Formula  Space group  Theory  Result
Mg3VO4  P2/c  r2SCAN+U  B_0 171 GPa
CoRuP2  Pmn21  a search for other structures (r2SCAN, from learned potentials' guesses)  relative energy of the lowest competing CSP structure (this crystal = 0) -24 meV atom⁻¹